DFT results

Q: What does r2SCAN meta-GGA give for an In atom (neighbours O at 2.04, 2.14, 2.17 and 2.51 Å; H at 1.72 Å; nearest metal Zn at 3.09 Å; 1.72 Å from the defect) at an O vacancy holding one H (charge -1; as H on metal; the missing O was bonded to 2 In and 1 Zn; nearest metals In at 1.9 Å, Zn at 2.2 Å, In at 2.2 Å, Ga at 3.3 Å and Ga at 3.6 Å) in amorphous InGaZnO4 (a-InGaZnO4) (remark: not checked against measurements; a learned potential made the glass; it may ionize in a larger cell; metals trap two of the electrons, and in HSE06 such forms are almost never as stable as charge +1; includes a lasting rearrangement of the glass; without the cell's charged background, about 0.2 eV higher per unit of positive charge; with the core hole its sign may differ)?
A: The In 1s binding energy shift without final-state effects, relative to the In average in the defect-free film is -0.01 eV and the initial-state In 1s core-level shift (CLS) from the same atom's binding energy in the pristine structure is 0.23 eV.